hybrid DFT (HSE06) predicts that GeN$_{4}$O$_{2}$Si$_{2}$Ti (space group P1) has a theoretical VBM–CBM gap of 4.05 eV.
GW (G0W0@PBEsol) gives Ge$_{2}$Sc$_{2}$Te$_{5}$ (space group P-3m1) a theoretical VBM–CBM gap of 1.00 eV.
GLLB-SC predicts that ordered AlAs$_{0.5}$Sb$_{0.5}$ (space group P-4m2) has a theoretical VBM–CBM gap of 1.49 eV.
WC predicts that Fe$_{7}$W (space group Im-3m) has a theoretical VBM–CBM gap of 0.00 eV.
DFT (r2SCAN) gives C$_{2}$SiZr (space group P3m1) (+1.6% biaxial strain in (0001), no Poisson relaxation) a theoretical VBM–CBM gap of 1.19 eV.
DFT (PBEsol) gives O$_{7}$ScSi$_{2}$Y (space group C2) (uniaxial strain ∥ [100]: +2%) a theoretical VBM–CBM gap of 4.66 eV.
DFT (PBE) gives strontiofluorite (strontium fluoride) (+0.5% (001) biaxial strain) a theoretical VBM–CBM gap of 6.78 eV.
DFT (PBE) gives an isolated sheet of HfSe$_{2}$ (hafnium diselenide) (at the lattice parameters of NbSe$_{2}$) a theoretical VBM–CBM gap of 0.00 eV.
DFT (PBEsol) predicts that monoclinic zinc tungstate (+1% biaxial strain in (001), no Poisson relaxation) has a theoretical VBM–CBM gap of 2.73 eV.
HSE06@PBE predicts that an isolated sheet of Br$_{6}$GaSb (in-plane ε$_{xx}$ = ε$_{yy}$ = +6%) has a theoretical VBM–CBM gap of 3.05 eV.
B3PW91 gives ordered Cd$_{0.75}$Hg$_{0.25}$S (space group P3m1) a theoretical VBM–CBM gap of 1.74 eV.
GLLB-SC gives AgCl$_{2}$Li (space group R-3m) (uniaxial strain ∥ [1-100]: +1.6%) a theoretical VBM–CBM gap of 4.95 eV.